At the DFT-PBEsol level, Si substituting for B in Ba2AgB2O6 [C2/m] (1 in 6) (remark: doubtful: the average over energy may be far from the value at the Fermi level itself, and can even change the other way) shows a N(E) within ~0.4 eV of EF of 0.118 states/eV per atom. According to DFT-HSE06, CaMgNiGe2 [I-4m2] has a N(E) within ~0.4 eV of EF of 0.344 states/eV per atom. At the BEEF-vdW level, CaPd6Cu6 [C2/m] shows a N(E) within ~0.4 eV of EF of 0.348 states/eV per atom. According to HISS, V14PdIr [Pm-3m] (remark: doubtful: the average over energy may be far from the value at the Fermi level itself, and can even change the other way) has a N(E) within ~0.4 eV of EF of 0.797 states/eV per atom.